At the r2SCAN level, MnNiSe2 (space group Pna21, no. 33) shows a calculated density of 5.06 g/cm3 and an E_coh of 3.80 eV atom⁻¹.
According to r2SCAN, Ca5PdCd2 (space group Fmmm) has a calculated density of 3.65 g/cm3, an energy relative to competing phases of 16 meV/atom, an E_coh of 2.48 eV atom⁻¹ and a density of states at the Fermi energy of 0.68 per eV per atom.
At the r2SCAN level, V2TiLi2O5 (space group C2/m, no. 12) shows a calculated density of 4.58 g/cm3, an energy relative to competing phases of -6 meV/atom and an E_coh of 5.80 eV atom⁻¹.
According to r2SCAN, IrSr4O7 (space group P-421m, no. 113) has a calculated density of 5.02 g/cm3 and an E_coh of 4.81 eV atom⁻¹.
At the r²SCAN+rVV10 level, CsLuI4 (space group I-4) shows a calculated density of 4.85 g/cm3, an energy relative to competing phases of 138 meV/atom and an E_coh of 3.38 eV atom⁻¹.
At the r²SCAN+D4 level, Zr3O4SeS (space group P4mm, no. 99) shows a calculated density of 5.94 g/cm3.
At the PBE+U level, Mn5SrO6 (space group P31m, no. 157) shows a calculated density of 4.23 g/cm3.
At the r2SCAN level, HgBaBO3 (space group C2/m, no. 12) shows a calculated density of 6.03 g/cm3, an energy relative to competing phases of 30 meV/atom and an E_coh of 5.14 eV atom⁻¹.
At the PBE level, Sc5Ni2Te2 (space group Cmcm) shows a calculated density of 5.23 g/cm3, an energy relative to competing phases of 19 meV/atom, an E_coh of 4.65 eV atom⁻¹ and a density of states at the Fermi energy of 1.12 per eV per atom.
According to r2SCAN, Pt3La4Ge4 (space group Cm, no. 8) has a calculated density of 8.75 g/cm3, an E_coh of 5.48 eV atom⁻¹ and a density of states at the Fermi energy of 0.531 per eV per atom.
At the r2SCAN level, BaCa(CO3)2 (barium calcium carbonate) (space group P63/m, no. 176) shows a calculated density of 3.46 g/cm3, an energy relative to competing phases of 19 meV/atom and an E_coh of 6.06 eV atom⁻¹. Measurements on BaCa(CO3)2 (barytocalcite, P21/m) find a density of 3.66 g/cm³ (measured specific gravity, natural mineral).
According to r2SCAN, GdCu2I5 (space group C2/c) has a calculated density of 5.44 g/cm3, an energy relative to competing phases of 21 meV/atom and an E_coh of 3.15 eV atom⁻¹.